Computed values

Formula; Symmetry; System; Method; Remark; Result
polar orthorhombic (Pca21) HfO2 with Sr on 6.25% of the cation sites and Ta on 12.5% of the cation sites; -; stress-free, one quasi-random Hf26Ta4Sr2O64 cell, uniform polarization reversal through the tetragonal structure; r2SCAN+rVV10; not checked against measurements; "ferroelectric switching energy barrier 60.6 meV per formula unit; total energy change on polarization reversal with the dopant configuration frozen -17.1 meV per formula unit; c-axis spontaneous polarization, half the polarization change on switching 50.9 μC/cm²"
rutile SnO2; P42/mnm; Zn on Sn's site, charge +2, spin 2, about C2v symmetry, nucleus: Sn with 6 O at 2.00 to 2.16 Å, 2.16 Å from the atom with the most spin, mean of 2 alike; HSE06 hybrid DFT; a lower, rearranged state exists; "Voronoi atomic spin population ρ -0.007 electrons; N_s↑ − N_s↓ in the atom's PAW sphere -0.004 electrons; site-projected net spin of p character (PAW sphere) -0.007 electrons; integrated d spin density inside the atomic PAW sphere -0.002 electrons; f-electron spin density integrated over the atomic PAW sphere 0.001 electrons"
thermal ALD of HfSi on Si-terminated HfSi(210) (axes b < c < a) from HfCp2Cl2, then Si2Cl6, then H2; -; doses: 10 Pa for 2 s then 100 Pa for 10 s then 100 Pa for 10 s, with 5 s purges; a mean-field microkinetic model on optB88-vdW//rev-vdW-DF2 (worse than guessing on published processes); "this model missed its lab check; the model has no sink for the precursor's carbon, so any that stays limits growth; some by-products' volatility is assumed; no growth of HfSi, with solid HfC favoured; that may be false, as this functional puts deposition too far uphill"; "net Hf deposition per ALD cycle at 200 °C 0.00 atoms/nm²; net Si deposition per ALD cycle at 200 °C 0.00 atoms/nm²; net Hf deposition per ALD cycle at 300 °C 0.00 atoms/nm²; net Si deposition per ALD cycle at 300 °C 0.00 atoms/nm²; net Hf deposition per ALD cycle at 400 °C 0.00 atoms/nm²; net Si deposition per ALD cycle at 400 °C 0.00 atoms/nm²"
interstitial H in amorphous In-Ga-Sn-Zn oxide (In:Ga:Sn:Zn = 2:1:1:2); -; 145-atom sample no. 1; r2SCAN meta-GGA; "a learned potential made the glass; the activation energy is too high, to judge by measurements on In-Ga-Zn oxides"; E_m (long-range, from the deepest site), q = +1 1.39 eV
C-type Y2O3; -; silicon on the yttrium site neighboring germanium on the yttrium site, charge +1, spin 1/2, on the Y site with 6 O at a mean 2.28 Å and the Y site with 6 O at a mean 2.28 Å, about C1 symmetry, nucleus: Ge with 3 O at 1.82 to 1.89 Å, part of the defect and with the most spin; DD-PBE0 on HSE06 geometries; this charge is never the stable one; Voronoi atomic spin population ρ 0.500 electrons
amorphous Ga-Zn mixed oxide with a molar Ga-to-Zn ratio of 1:2; -; "O atom (bonded to 3 Zn; 3.14 Å from the defect) at an O vacancy holding two H (charge 0; as two H on metals; the missing O was bonded to 1 Ga and 3 Zn; nearest metals Zn at 2.0 Å, Ga at 2.2 Å, Zn at 2.3 Å, Zn at 2.3 Å and Ga at 3.3 Å)"; r2SCAN meta-GGA; "not checked against measurements; a learned potential made the glass; with the core hole its sign may differ"; "initial-state O 1s core-level binding energy shift relative to the O average in the defect-free film -0.53 eV; O 1s binding energy shift in the initial-state approximation, relative to the same atom without the defect 0.21 eV"
anatase TiO2; -; titanium monovacancy, net spin 1 μB at charge -1 and 0 μB at charge -2, in a metastable form at charge -1; r2SCAN meta-GGA; "one charge is never the lowest (negative U); such barriers missed their lab check, and real ones can be far lower"; height of the crossing point above the initial-state minimum in the configuration coordinate diagram, electron capture at q = -1 0.02 eV
amorphous In-Ga mixed oxide with a molar In-to-Ga ratio of 2:1; -; "O atom (bonded to 2 In and 2 Ga; 2.66 Å from the defect) at an O vacancy holding one H (charge +1; as H on metal; the missing O was bonded to 2 In and 1 Ga; nearest metals Ga at 1.9 Å, In at 2.3 Å, In at 2.6 Å, In at 3.2 Å and In at 3.4 Å)"; LAK on r2SCAN geometries; "such values missed their lab check; a learned potential made the glass; the sign means little, as η is near 1"; C_Q (e²qQ/h) of ¹⁷O 2.24 MHz
regular C-C bond with added H and OH near the interface of SiO2 on the polar faces of 4H-SiC (model 4); -; 1.1 Å into the 4H-SiC from interface 1, the Si face, (0001), of 4H-SiC against SiO2; r2SCAN meta-GGA; "one site in one model; this method missed its lab check"; "oxygen-hydrogen bond length, charge state 0 0.961 Å; ω_e of the O-H stretch, charge state 0 3788 cm-1; O-H stretch wavenumber with anharmonic correction, charge 0 3599 cm-1; harmonic ω(O-D) at charge state 0 2758 cm-1; anharmonic fundamental O–²H stretch wavenumber, charge state 0 2657 cm-1"
amorphous As2Se3 network; -; reaction Se-Se + HF → Se-F + H-Se of one molecule with one Se-Se bond, at one 2.35 Å bond picked for a low transition state, for a low product and as typical, with the attacked Se bonded to 1 Se and 1 As, and the leaving Se to 1 Se and 1 As at an angle of 101° to the bond; r2SCAN+rVV10; "this method missed its lab check on reaction energies; a learned potential made the glass; other bonds change too; the attacked bond doesn't fully break"; overall reaction energy from the free gas molecule and guest-free glass to the product (negative if downhill) 1.03 eV
CH2 coadsorbed with acac on Mo(110) (acac preadsorbed at 2.3 nm⁻²); -; 1.75 nm² cell, acac: acetylacetonate; rev-vdW-DF2; the layer rearranges into a lower form than its reference; "minimum bond length from adsorbed-species carbon to surface molybdenum 2.14 Å; minimum bond length from adsorbed-species hydrogen to surface molybdenum 1.97 Å; r_max(C–H), adsorbate-internal bonds 1.20 Å"
As dangling bond (backed by two Ga and one Al) with S in place of the As near the interface of Al2O3 on As-terminated GaAs(001); -; 1.0 Å into the GaAs from interface 2, the lower As-terminated (001) face of GaAs against Al2O3; HSE06 hybrid DFT; "one site in one model; not checked against measurements"; passivation reaction energy (negative if exothermic) exchanging atoms with orthorhombic S8 and grey As (Fermi level at mid-gap of GaAs) -0.70 eV
single oxygen vacancy with an added NH unit near the amorphous SiO2/amorphous InGaZnO4 heterointerface; -; 0.3 Å into the amorphous SiO2 from interface 1; TASK; "one site in one model; one charge is only metastable; the passivant doesn't stay bonded at the defect; includes a wider rearrangement of the stack; an unsure charge correction; the same calculation in HSE06 missed its lab check"; "+5/+4 trap level above the valence band edge of amorphous InGaZnO4 -0.72 eV; +4/+3 trap level above the valence band edge of amorphous InGaZnO4 -0.07 eV"
the gas-phase ligand exchange NiCl2 + SiH2Cl2 → NiHCl + SiHCl3; -; -; ωB97M-V//ωB97X-D3(BJ); not checked against measurements; enthalpy of the transition state at 298 K relative to the separated reactants for step 2 of 2 on the triplet pathway 32.5 kJ mol⁻¹
clean (100) facet of the cubic polymorph of TaN (distorted structure); -; "C atom (bonded to 3 H and N; one of 6 alike) of intact adsorbed SiH(NMe2)3, coverage 0.65 per nm²"; PBEsol ΔSCF on r2SCAN+rVV10 geometries; "not checked against measurements; the thin slab distorts; the surface is metastable, as it has a lower form; the slab is probably too thin, so it may be 0.4 eV off; the hole is probably overscreened in this small cell; a charge-transfer final state, so the main line may lie higher"; work-function-corrected C 1s BE shift (adsorbate-free surface Φ added) relative to C coordinated to 3 H and one N in tris(dimethylamino)silane (TDMAS) vapor -0.69 eV
single Co adatom on Ta(110) with Mg in a quarter of its top layer; -; -; transition-state theory on RPBE with r2SCAN+rVV10's prefactor; "not checked against measurements; functionals disagree on its spin; the added element's arrangement is assumed; the prefactor is assumed, and may be tenfold off"; "atomic exchange rate per path, adatom with surface atom, at 25 °C 1.6e-06 s⁻¹; atomic exchange rate per path, adatom with surface atom, at 100 °C 0.0086 s⁻¹; atomic exchange rate per path, adatom with surface atom, at 250 °C 150 s⁻¹; atomic exchange rate per path, adatom with surface atom, at 400 °C 34000 s⁻¹"
an N vacancy with added F near the interface of Si3N4 on Si(001); -; 0.3 Å into the amorphous Si3N4 from interface 1; HSE06 hybrid DFT; "one site in one model; a nearby site is lower; a lower state of another sort isn't counted; the defect moves or rebonds away from this site; includes a wider rearrangement of the stack; not checked against measurements"; "binding energy E_b referenced to an isolated F atom, positive for a bound state, with the defect charge unchanged at +1 7.22 eV; BE relative to gas-phase atomic F (E_F − E_V = 0 in Si, positive = favorable binding) 7.59 eV"
TiSi2; Cmcm; dissolved Os, rich limits set by the pure elements or spontaneous vacancies, ignoring other compounds; optB86b-vdW on r2SCAN geometries; not checked against measurements; "activation energy for interstitial diffusion at equilibrium under Ti-rich conditions, referenced to the most stable site 5.16 eV; activation energy for interstitial diffusion at equilibrium under Si-rich conditions, referenced to the most stable site 4.31 eV"
amorphous SiO2 with 4.1 OH per nm²; -; "reaction O-H* + O-Al(OH)2* → (O)2Al(OH)* + H2O (condensation; following O-H* + AlMe3 → O-AlMe2* + CH4 and then O-AlMe2* + H2O → O-AlMe(OH)* + CH4 and then O-AlMe(OH)* + H2O → O-Al(OH)2* + CH4; the grafted Al is bonded to one O and one OH of the surface), 1.45 nm² cell"; transition-state theory on rev-vdW-DF2//r2SCAN+rVV10; "not checked against measurements; one patch of a glass that a learned potential made; the products lie above the transition state"; "log₁₀(k/s⁻¹) for barrier crossing at 100 °C 5.7; log₁₀(k/s⁻¹) for barrier crossing at 200 °C 7.1; log₁₀(k/s⁻¹) for barrier crossing at 300 °C 8.0; log₁₀(k/s⁻¹) for barrier crossing at 400 °C 8.7"
ZnInGaO4 (zinc indium gallium oxide); R3m; cobalt on the zinc site; HSE06 hybrid DFT; "less sure for a partly filled d or f shell; a charge may not be stable; the host's gap may be too narrow; this method missed its lab check"; trap level E_t − E_v (2+/1+) 0.16 eV
rutile GeO2 (P42/mnm) with Mo on 6.25% of the Ge sites (2.2×10²¹ cm⁻³); -; periodic array of neutral dopants, at the undoped r2SCAN lattice, no spin-orbit coupling; r2SCAN meta-GGA; not checked against measurements; "theoretical centre of the second-lowest majority-spin Mo d defect level in the gap relative to the valence-band edge 2.05 eV; theoretical bottom of the second-lowest majority-spin Mo d level in the gap (above the valence band edge) 1.97 eV; theoretical top of the second-lowest majority-spin Mo d level in the gap (above the valence band edge) 2.11 eV; filling of the second-lowest majority-spin Mo d level in the gap 100 %; share on Mo of the second-lowest majority-spin Mo d level in the gap 69 %"
alpha-Al2O3; R-3c; interstitial oxygen neighboring lanthanum on the aluminum site, charge +2, spin 1, about C1 symmetry, nucleus: O with 1 O at 1.32 Å, 1 Al at 1.79 Å and 1 La at 2.52 Å, part of the defect, 3.96 Å from the atom with the most spin; DD-PBE0 on HSE06 geometries; -; "isotropic hyperfine parameter a for ¹⁷O -24.6 MHz; A_dip(¹⁷O) (A∥ = A_iso + 2A_dip) -49.1 MHz; ¹⁷O quadrupole coupling constant 15.1 MHz; Voronoi atomic spin population ρ 0.536 electrons"
B1-phase AlN with Ca occupying 4.17% and Sn occupying 4.17% of cation sites; -; stress-free, one quasi-random Al44Ca2Sn2N48 cell; DFT-LDA; the same calculation in r2SCAN+rVV10 missed its lab check; relative energy (wurtzite phase = 0) 237.4 meV per formula unit
4H-SiC(0001) surface with every top-layer Si capped by one H, after 6.1 H per nm² are exchanged for Cl; -; reaction H(surface) + HCl(g) → Cl(surface) + H2(g), 0.98 nm² cell; HSE06//r2SCAN+rVV10; "r2SCAN+rVV10 missed its lab check on metals; on the hexagonally stacked one of this polytype's two terraces"; "cumulative average reaction energy up to this coverage, starting from zero -0.59 eV; incremental reaction energy, averaged from 3.1 per nm² up to this coverage -0.46 eV"
Si dangling bond (backed by two O and one Si) with added Cl near the interface of SiO2 on Si(111); -; 1.4 Å into the amorphous SiO2 from interface 1; r2SCAN meta-GGA; "one site in one model; the site was built around H, so may be tight; a lower structure may be missing; not checked against measurements"; "reaction energy ΔE for passivation with a reservoir of Cl2 molecules (Fermi level in the middle of the silicon band gap, negative when exothermic) -3.42 eV; E(products) − E(reactants) for passivation by HCl yielding 1/2 H2, with ε_F at silicon midgap -2.45 eV"
amorphous In-Ga-Zn-O (In:Ga:Zn = 10:1:1); -; "In atom (bonded to 5 O; 3.03 Å from the defect) at an O vacancy holding two H (charge 0; as two H on metals; the missing O was bonded to 3 In and 1 Ga; nearest metals Ga at 1.8 Å, In at 2.3 Å, In at 2.4 Å, In at 2.5 Å and In at 3.6 Å)"; r2SCAN meta-GGA; "such values missed their lab check, which had only other elements; a learned potential made the glass; includes a lasting rearrangement of the glass"; "quadrupole coupling constant C_Q of ¹¹⁵In 200 MHz; EFG tensor asymmetry 0.85"
V2AlC; P63/mmc; Na migration by the vacancy mechanism, on Al's site, paired with a vacancy of Al; PBEsol on r2SCAN geometries; not checked against measurements; vacancy–solute binding energy, positive for attraction -0.07 eV
reaction Ni(CH2CHCH2)(Cp)* → Ni(CH2CHCH2)* + (Cp)* on Al/Ni-terminated NiAl(110) precovered with 3.0 (Cp) per nm²; -; 1.64 nm² cell; RPBE//rev-vdW-DF2; "the barrier may be too high, as the path starts above the reactants' lowest state; DFT didn't follow the whole path"; transition-state energy referenced to the vapor-phase reactant 3.53 eV
ZnSe; F-43m; Na on Zn's site at the Se core of the 30° Shockley partial, Burgers vector 1/6⟨112⟩, line along ⟨110⟩, glide plane (111), lowest core structure found, one defect per 16.0 Å of line; r2SCAN meta-GGA; -; "shortest interatomic distance from Na in the bulk crystal (charge state -1) 2.67 Å; net charge on the sodium atom from Löwdin population analysis, for the bulk defect with total charge -1 0.62 e"
luzonite Ga3AlAs4; P-43m; Bi on Ga's site, an ordered alloy; HSE06 hybrid DFT; -; "zero-phonon line for hole capture in charge state 0 0.85 eV; relaxation energy E_rel (hole capture, initial charge 0) 0.11 eV; average vibrational quantum for hole capture by a center of charge 0 28 meV; lower-bound estimate of the Huang–Rhys parameter S for hole trapping in charge state 0 4.0; classical activation barrier to radiationless hole capture at a centre of charge 0 1.19 eV; photoluminescence peak energy for radiative recombination of a valence-band hole with the defect in charge state 0 0.73 eV"
F⁻-induced Si–N bond scission in SiF3-N(SiH3)2 (a cluster representing silicon nitride) in water; -; 6 further explicit waters, etchant at 1 mol/L, associative path; ωB97M-V/SMD//B3LYP-D4; "this method missed its lab check; ωB97M-V's Si-N barriers are far below those from measured etch rates"; "Gibbs energy of activation at 25 °C taken as the largest increase from the reactants or any preceding minimum 49.0 kJ mol⁻¹; common logarithm of the transition-state theory (TST) rate per bond per second in 1 molar etchant at 25 °C 4.2"
amorphous In-Ga-Zn oxide (In:Ga:Zn = 2:3:1); -; "In atom (with a share of the trapped electrons; neighbours O at 2.17, 2.20 and 2.29 Å; nearest metal In at 2.92 Å; 4.08 Å from the defect) at an O vacancy holding one H (charge -1; as H on metal; the missing O was bonded to 2 In and 2 Ga; nearest metals Ga at 1.8 Å, In at 2.4 Å, Ga at 2.5 Å, In at 3.1 Å and In at 3.3 Å)"; r2SCAN ΔSCF; "not checked against measurements; a learned potential made the glass; it may ionize in a larger cell; metals trap two of the electrons, and in HSE06 such forms are almost never as stable as charge +1; without the cell's charged background, about 0.2 eV higher per unit of positive charge"; In 3d chemical shift in binding energy, referenced to the average of all In sites in the defect-free film -0.57 eV